Calculated properties

## clean alpha-phase Al$_{2}$O$_{3}$(1$\bar{1}$02) substrate after O$_{3}$ adsorption, molecular adsorption, coverage 0.82 nm⁻²
r2SCAN+rVV10 results
remark: the gap nearly closes, so it's sensitive to the cell and method
minimum O-Al distance between adsorbate O and surface Al: 1.94 Å
largest O-O bond length change upon adsorption: 0.070 Å

## Ru(acac)2(CO)2 adsorbed on Al-terminated RuAl(100) precovered with 2.5 CH3 per nm², 1.61 nm² cell, acac: acetylacetonate
rev-vdW-DF2 results
nearest surface Al distance from adsorbate O: 1.79 Å
nearest surface Al distance from adsorbate C: 2.12 Å
longest intra-adsorbate Ru-C bond length: 2.35 Å
max. C-C bond length (adsorbate): 1.53 Å
longest intra-adsorbate Ru-O bond length: 2.31 Å
longest intra-adsorbate C-O bond length: 1.46 Å